First-principles data

1. a-In–Ga–Zn–O with cation ratio In:Ga:Zn = 3:1:1, O atom (bonded to 3 In; 1.73 Å from the defect) at interstitial H (charge +1; as a hydroxyl; nearest metals Zn at 2.4 Å, In at 2.6 Å, Ga at 2.7 Å, In at 3.1 Å and In at 3.1 Å): r2SCAN (remark: such values missed their lab check; a learned potential made the glass; the sign means little, as η is near 1) ¹⁷O quadrupolar coupling constant C_Q -2.73 MHz, quadrupolar asymmetry parameter η_Q 1
2. a-InGaZnO4, O atom (bonded to 1 In and 3 Zn; to 1 In and 2 Zn without the defect; 2.60 Å from the defect) at interstitial H (charge -1; as H on metal; nearest metals Zn at 1.8 Å, Ga at 1.8 Å, In at 2.1 Å, In at 2.7 Å and Zn at 3.1 Å): LAK on r²SCAN geometries (remark: such values missed their lab check; a learned potential made the glass; usually not the lowest form at this charge) ¹⁷O quadrupolar coupling constant C_Q -3.31 MHz
3. a-In–Ga–Zn–O with cation ratio In:Ga:Zn = 4:2:3, O atom (bonded to 1 In, 1 Ga and 2 Zn at 1.85 to 2.24 Å), quenched structure 5, no defects: r²SCAN with semicore states (remark: such values missed their lab check; a learned potential made the glass) ¹⁷O quadrupolar coupling constant C_Q -2.40 MHz
4. a-In–Ga–Zn–O with cation ratio In:Ga:Zn = 3:1:2, O atom (bonded to 1 In, 1 Ga and 1 Zn at 1.84 to 2.10 Å), quenched structure 4, no defects: HSE06 on r²SCAN geometries (remark: such values missed their lab check; a learned potential made the glass) ¹⁷O quadrupolar coupling constant C_Q 6.10 MHz
5. amorphous indium zinc oxide with an atomic In:Zn ratio of 5:1, O atom (bonded to 2 In and 1 Zn; to 3 In and 1 Zn without the defect; 3.63 Å from the defect) at an O vacancy (charge +2; the missing O was bonded to 1 In and 2 Zn; nearest metals In at 2.4 Å, Zn at 2.4 Å, Zn at 2.7 Å, In at 3.6 Å and In at 3.7 Å): LAK on r²SCAN geometries (remark: such values missed their lab check; a learned potential made the glass) ¹⁷O quadrupolar coupling constant C_Q 4.17 MHz
6. a-In–Ga–Zn–O with cation ratio In:Ga:Zn = 1:3:6, O atom (bonded to 4 Zn; 3.75 Å from the defect) at an O vacancy (charge +2; the missing O was bonded to 2 Ga and 2 Zn; nearest metals Zn at 2.4 Å, Ga at 2.4 Å, Zn at 2.5 Å, Ga at 3.0 Å and Zn at 3.1 Å): LAK on r²SCAN geometries (remark: such values missed their lab check; a learned potential made the glass) ¹⁷O quadrupolar coupling constant C_Q 2.20 MHz